Computed values

At the r²SCAN+rVV10 level, BiIn₃Te₄ in I4/mmm, No. 139 shows a ρ of 7.13 g cm⁻³, a ΔE vs. competing phases of 65 meV/atom, a cohesive energy (E_coh) of 2.88 eV/atom and a D(EF) of 0.59 per eV per atom.